{"compound": "orthorhombic ordered Mo0.5W0.5Co3", "space_group": "Cmmm", "method": "PBEsol", "mean distance from W to its 12 nearest neighbours [Å]": 2.517}